Q: What does MACE-MPA-0 (machine-learned potential) give for Ru₅TiSi₄ [P4/mmm, #123]?
A: The C44 is 92.35 GPa, the Voigt-Reuss-Hill Poisson ratio ν_VRH is 0.319, the longitudinal wave velocity of the polycrystalline aggregate is 7.168 km s⁻¹, the polycrystalline transverse sound velocity is 3.696 km s⁻¹ and the Debye temperature from elastic constants is 525.2 K.

Task: estimate the MACE-MPA-0 (machine-learned potential) result for Pd2NiAu [P4/mmm].
Answer: C44 79.65 GPa, Voigt-Reuss-Hill Poisson ratio ν_VRH 0.358, longitudinal wave velocity of the polycrystalline aggregate 4.138 km s⁻¹, polycrystalline transverse sound velocity 1.944 km s⁻¹ and Debye temperature from elastic constants 263.9 K

Task: estimate the PET-OMat-S (machine-learned potential) result for PtSbSe [P3m1, #156].
Answer: C44 14.27 GPa, Voigt-Reuss-Hill Poisson ratio ν_VRH 0.388, longitudinal wave velocity of the polycrystalline aggregate 3.141 km s⁻¹, polycrystalline transverse sound velocity 1.343 km s⁻¹ and Debye temperature from elastic constants 160.5 K

Q: What does DFT (r2SCAN) give for chalcopyrite InAgS₂ [I4̄2d, #122]?
A: The C44 is 21.04 GPa, the Voigt-Reuss-Hill Poisson ratio ν_VRH is 0.384, the longitudinal wave velocity of the polycrystalline aggregate is 4.045 km s⁻¹, the polycrystalline transverse sound velocity is 1.758 km s⁻¹ and the Debye temperature from elastic constants is 203.3 K.
Measurements on it find a Debye temperature of 201 K (chalcopyrite).

Task: estimate the PET-OMat-S (machine-learned potential) result for CaIr2SiGe [I4mm].
Answer: C44 65.36 GPa, Voigt-Reuss-Hill Poisson ratio ν_VRH 0.252, longitudinal wave velocity of the polycrystalline aggregate 4.795 km s⁻¹, polycrystalline transverse sound velocity 2.763 km s⁻¹ and Debye temperature from elastic constants 351.0 K

Q: What does PET-MAD-S 1.6 (machine-learned potential) give for HfTiNbPd [P4mm]?
A: The C44 is 60.09 GPa, the Voigt-Reuss-Hill Poisson ratio ν_VRH is 0.361, the longitudinal wave velocity of the polycrystalline aggregate is 4.295 km s⁻¹, the polycrystalline transverse sound velocity is 2.002 km s⁻¹ and the Debye temperature from elastic constants is 257.7 K.

Q: What does PET-OMat-S (machine-learned potential) give for Ga₄Co₃ [R3̄m, #166]?
A: The C44 is 60.36 GPa, the Voigt-Reuss-Hill Poisson ratio ν_VRH is 0.292, the longitudinal wave velocity of the polycrystalline aggregate is 5.324 km s⁻¹, the polycrystalline transverse sound velocity is 2.888 km s⁻¹ and the Debye temperature from elastic constants is 405.5 K.

Q: What does PET-OMat-S (machine-learned potential) give for RhNaSe₂ [R3̄m, #166]?
A: The C44 is 19.28 GPa, the Voigt-Reuss-Hill Poisson ratio ν_VRH is 0.292, the longitudinal wave velocity of the polycrystalline aggregate is 3.940 km s⁻¹, the polycrystalline transverse sound velocity is 2.135 km s⁻¹ and the Debye temperature from elastic constants is 257.4 K.

Q: What does MACE-MPA-0 (machine-learned potential) give for Al₅V [P6₃22, #182]?
A: The C44 is 57.92 GPa, the Voigt-Reuss-Hill Poisson ratio ν_VRH is 0.271, the longitudinal wave velocity of the polycrystalline aggregate is 7.273 km s⁻¹, the polycrystalline transverse sound velocity is 4.079 km s⁻¹ and the Debye temperature from elastic constants is 548.1 K.

Q: What does PET-MAD-S 1.6 (machine-learned potential) give for AlIr₂Ta₂Sb [I4̄2d, #122]?
A: The C44 is 78.84 GPa, the Voigt-Reuss-Hill Poisson ratio ν_VRH is 0.314, the longitudinal wave velocity of the polycrystalline aggregate is 4.571 km s⁻¹, the polycrystalline transverse sound velocity is 2.383 km s⁻¹ and the Debye temperature from elastic constants is 297.3 K.

Q: What does SevenNet-l3i5 (machine-learned potential) give for Al₄FeMn [P4/mmm, #123]?
A: The C44 is 98.51 GPa, the Voigt-Reuss-Hill Poisson ratio ν_VRH is 0.333, the longitudinal wave velocity of the polycrystalline aggregate is 6.802 km s⁻¹, the polycrystalline transverse sound velocity is 3.406 km s⁻¹ and the Debye temperature from elastic constants is 484.0 K.

Task: estimate the MACE-MPA-0 (machine-learned potential) result for Ga₄NiTi₅ [P4/mmm, #123].
Answer: C44 95.06 GPa, Voigt-Reuss-Hill Poisson ratio ν_VRH 0.288, longitudinal wave velocity of the polycrystalline aggregate 5.745 km s⁻¹, polycrystalline transverse sound velocity 3.135 km s⁻¹ and Debye temperature from elastic constants 420.2 K

Task: estimate the SevenNet-0 (machine-learned potential) result for Ag₃MnS₄ [I4̄2m, #121].
Answer: C44 15.63 GPa, Voigt-Reuss-Hill Poisson ratio ν_VRH 0.425, longitudinal wave velocity of the polycrystalline aggregate 4.001 km s⁻¹, polycrystalline transverse sound velocity 1.443 km s⁻¹ and Debye temperature from elastic constants 173.4 K

Q: What does PET-MAD-S 1.6 (machine-learned potential) give for TaWMo2 [P4/mmm]?
A: The C44 is 93.14 GPa, the Voigt-Reuss-Hill Poisson ratio ν_VRH is 0.287, the longitudinal wave velocity of the polycrystalline aggregate is 4.819 km s⁻¹, the polycrystalline transverse sound velocity is 2.635 km s⁻¹ and the Debye temperature from elastic constants is 345.0 K.

Q: What does PET-OMat-S (machine-learned potential) give for In₂CuAgTe₄ [I4̄2m, #121]?
A: The C44 is 22.21 GPa, the highest phonon frequency at q = 0 for the cell used in the calculation is 164.3 cm^-1, the Voigt-Reuss-Hill Poisson ratio ν_VRH is 0.329, the longitudinal wave velocity of the polycrystalline aggregate is 3.245 km s⁻¹, the polycrystalline transverse sound velocity is 1.639 km s⁻¹ and the Debye temperature from elastic constants is 170.5 K.

Task: estimate the DFT-PBEsol result for In₃KCs [I4/mmm, #139].
Answer: C44 4.11 GPa, highest phonon frequency at q = 0 for the cell used in the calculation 210.3 cm^-1, Voigt-Reuss-Hill Poisson ratio ν_VRH 0.291, longitudinal wave velocity of the polycrystalline aggregate 2.590 km s⁻¹, polycrystalline transverse sound velocity 1.407 km s⁻¹ and Debye temperature from elastic constants 139.9 K

Q: What does PET-OMAD-S (machine-learned potential) give for Na2Nb2Se3S [P3m1]?
A: The C44 is 37.07 GPa, the Voigt-Reuss-Hill Poisson ratio ν_VRH is 0.249, the longitudinal wave velocity of the polycrystalline aggregate is 4.752 km s⁻¹, the polycrystalline transverse sound velocity is 2.747 km s⁻¹ and the Debye temperature from elastic constants is 338.0 K.

Q: What does PET-OMat-S (machine-learned potential) give for CoIrMo₂ [P4/mmm, #123]?
A: The C44 is 178.0 GPa, the Voigt-Reuss-Hill Poisson ratio ν_VRH is 0.287, the longitudinal wave velocity of the polycrystalline aggregate is 5.885 km s⁻¹, the polycrystalline transverse sound velocity is 3.218 km s⁻¹ and the Debye temperature from elastic constants is 443.4 K.

Task: estimate the SevenNet-l3i5 (machine-learned potential) result for Ni₄Hf [I4/m, #87].
Answer: C44 78.09 GPa, Voigt-Reuss-Hill Poisson ratio ν_VRH 0.370, longitudinal wave velocity of the polycrystalline aggregate 4.838 km s⁻¹, polycrystalline transverse sound velocity 2.198 km s⁻¹ and Debye temperature from elastic constants 317.3 K

Task: estimate the DFT-PBEsol result for Ga5PAs3Sb [R3m].
Answer: C44 35.94 GPa, Voigt-Reuss-Hill Poisson ratio ν_VRH 0.253, Vickers hardness (empirical model) 5.950 GPa, longitudinal wave velocity of the polycrystalline aggregate 4.793 km s⁻¹, polycrystalline transverse sound velocity 2.758 km s⁻¹ and Debye temperature from elastic constants 319.4 K

Task: estimate the MACE-MPA-0 (machine-learned potential) result for Ru₃TaSi₂ [P4/mmm, #123].
Answer: C44 71.84 GPa, Voigt-Reuss-Hill Poisson ratio ν_VRH 0.340, longitudinal wave velocity of the polycrystalline aggregate 6.040 km s⁻¹, polycrystalline transverse sound velocity 2.977 km s⁻¹ and Debye temperature from elastic constants 415.1 K

Q: What does PET-OMat-S+D3(BJ) (machine-learned potential) give for MoCs₂OBr₅ [I4mm, #107]?
A: The C44 is 7.10 GPa, the Voigt-Reuss-Hill Poisson ratio ν_VRH is 0.275, the longitudinal wave velocity of the polycrystalline aggregate is 2.047 km s⁻¹, the polycrystalline transverse sound velocity is 1.141 km s⁻¹ and the Debye temperature from elastic constants is 116.6 K.

Task: estimate the PET-OMat-S (machine-learned potential) result for Bi₂Ba₄S [I4/mmm, #139].
Answer: C44 4.31 GPa, highest phonon frequency at q = 0 for the cell used in the calculation 264.8 cm^-1 and Voigt-Reuss-Hill Poisson ratio ν_VRH 0.323

Task: estimate the MACE-MPA-0 (machine-learned potential) result for Co5Cu [P-6m2].
Answer: C44 64.87 GPa, Voigt-Reuss-Hill Poisson ratio ν_VRH 0.309, longitudinal wave velocity of the polycrystalline aggregate 5.689 km s⁻¹, polycrystalline transverse sound velocity 2.992 km s⁻¹ and Debye temperature from elastic constants 447.0 K